HSE06 ΔSCF on r²SCAN geometries run on amorphous InGaZnO4 (cooled at 270 K/ps), In atom (with a share of the trapped electrons; neighbours O at 2.11, 2.19, 2.23 and 2.33 Å; nearest metal Ga at 2.85 Å; 2.25 Å from the defect) at an O vacancy (charge 0; the missing O was bonded to 2 In, 1 Ga and 1 Zn; nearest metals Ga at 1.5 Å, Zn at 2.2 Å, In at 2.3 Å, In at 2.8 Å and Ga at 3.3 Å) (remark: not checked against measurements; a learned potential made the glass) finished: core-level In 3d binding-energy shift (relative to its element's mean in the defect-free film) = -0.33 eV